Formula, Space group, System, Method, Remark, Result
MgNa2SnSSe3, No. 8, -, GGA-PBEsol, -, lowest optical phonon frequency at Γ (imaginary shown as negative) 48.27 cm-1
HfZrSe2Te2, No. 8, "(100) biaxial strain, ε = +3%", optPBE-vdW, -, calculated min. direct gap 0.155 eV
CsMgH2F, No. 123, -, HSE, -, calculated band gap 3.25 eV
HfH2SeS, No. 12, -, DFT-LDA, doubtful: it includes the strain energy of another functional's geometry, formation energy referenced to the C2/m phases of HfH2Se2 and HfH2S2 -0.413 meV/atom